Calculated properties

RPBE//r2SCAN+rVV10 run on amorphous SiO2 with 4.1 Si-CH3 per nm², etch step (*O)2Si(CH3)2 + HF(g) + H2O(g) → (*O)SiF(CH3)2 + *OH + H2O(g) (HF breaking the Si-O back bond, with H2O as the proton's relay), at the Si that starts bonded to O at 1.64, O at 1.65, C at 1.84 and C at 1.85 Å, whose 1.65 Å bond breaks, 1.45 nm² cell (remark: r2SCAN+rVV10 missed its lab check on barriers; may include the release of crowding strain; one patch of a glass that a learned potential made; one site of one small amorphous model) finished: transition-state energy minus the sum of the isolated reactant energies = 1.09 eV, reverse activation barrier with respect to the adsorbed final state = 1.39 eV